NiO (P4/nmm)
functional: rev-vdW-DF2
density: 5.959 g/cm³
mean distance to the nearest neighbour: 1.901 Å
lattice constant a: 3.717 Å
lattice constant c: 3.014 Å
mean distance from the Ni site to its 4 nearest neighbours: 1.901 Å
observed: NiO (Fm-3m): density = 6.67 g/cm³ (slightly nickel-deficient)

ordered Zr0.5Ti0.5Si (Pmn2_1), -1.5% (001) biaxial strain
functional: PBE
lattice constant a: 3.672 Å
lattice constant b: 6.670 Å
lattice constant c: 5.224 Å
density: 5.069 g/cm³
mean distance to the nearest neighbour: 2.524 Å
shortest distance from Si to its first shell of neighbours: 2.421 Å

Ta2Nb2CN3 (P3m1)
functional: PET-OMat-S (machine-learned potential)
bulk modulus: 321 GPa

Pt3 Te2, nanosheet, isotropic in-plane strain of +1%
functional: PBEsol+SOC
remark: doubtful
density of states within about 0.2 eV of the Fermi level: 0.386 states/eV per atom

As1 Ba2 S6 Sb1 (Fm-3m)
functional: PET-OMat-S (machine-learned potential)
bulk modulus: 57 GPa

Al1 As4 Ga1 In2 (P-42m), uniaxial strain ∥ [001]: +0.8%
functional: SevenNet-l3i5 (machine-learned potential)
energy relative to the unstrained cell: 0.282 meV/atom
uniaxial stress, positive in tension: 0.430 GPa

Mn1 O7 Sb2 Zn1 (C2)
functional: PBE
shortest distance from Sb to its first shell of neighbours: 1.917 Å
longest distance from Sb to its first shell of neighbours: 2.092 Å

B2 TiCu (Pm-3m)
functional: PBE
density: 6.287 g/cm³
mean distance to the nearest neighbour: 2.674 Å
lattice constant a: 3.087 Å
mean distance from the Ti site to its 8 nearest neighbours: 2.674 Å
observed: TiCu (amorphous): density = 6.25 g/cm³

Nb1 O6 Pb2 Sc1 (Amm2)
functional: MACE-MPA-0 (machine-learned potential)
shear modulus (Hill average): 44.23 GPa
Young's modulus (Hill average): 114.5 GPa
Poisson's ratio (Hill average): 0.294
longitudinal speed of sound in a polycrystal: 4.526 km/s
transverse speed of sound in a polycrystal: 2.444 km/s
elastic Debye temperature: 332.8 K

4H-SiC (P63mc), +2.25% biaxial strain in the (0001) plane
functional: MEAM (force field)
energy relative to the unstrained cell: 20.38 meV/atom
mean in-plane stress, positive in tension: 13.54 GPa

Ge1 S2 Sb2 Te2, nanosheet
functional: r2SCAN
hole mass (harmonic mean over directions): 1.633 m_e

YIn2N3 (Immm)
functional: PBEsol
remark: without LO-TO splitting
highest zone-center phonon: 516 cm-1

Ag1 Sn1 (R-3m)
functional: LDA
calculated band gap: 0.00 eV

Ge5 Si1 (I-4m2)
functional: PBEsol
lattice constant a: 3.990 Å
lattice constant c: 16.91 Å
density: 4.826 g/cm³
mean distance to the nearest neighbour: 2.436 Å

CaNiSi2O6 (C2/c)
functional: PBE+U
formation energy: -2.96 eV/atom

alpha-TiNBr
functional: PBE+D3(BJ)
longest distance from Ti to its first shell of neighbours: 2.006 Å

Cd1 O4 Si1 Zn1 (Pmma)
functional: MACE-MPA-0+D3(BJ) (machine-learned potential)
bulk modulus: 161 GPa

Cd2 Hg1 S2 Se1 (P3m1), +3% shear, axes [0001] and [11-20]
functional: PBE
remark: doubtful: the gap is so narrow that the bands may be crossed or inverted
calculated smallest direct gap: 0.080 eV

ordered W0.6Mo0.4Si2 (C2/m), uniaxial strain ∥ [010]: +3%
functional: SevenNet-0 (machine-learned potential)
energy relative to the unstrained cell: 5.795 meV/atom
uniaxial stress, positive in tension: 4.447 GPa

S1 Se2 Sn6 Te3 (C2/m)
functional: PET-OMat-S (machine-learned potential)
lowest optical phonon at the zone centre (negative if imaginary): -47.33 cm⁻¹

Co1 Cu3 Mn1 Pd3 (P-4m2)
functional: PBEsol
magnetic moment: 0.83 μB/atom

ordered CdSe0.5Te0.5 (C2)
functional: r2SCAN
formation energy: -0.65 eV/atom

CaHfTa2O8 (P2), -2.4% uniaxial strain along [001]
functional: PBE
energy relative to the unstrained cell: 4.425 meV/atom
uniaxial stress, positive in tension: -4.464 GPa

ordered Zr0.75Ti0.25O2 (Amm2), at p = 8 GPa
functional: PBEsol
calculated smallest direct gap: 2.893 eV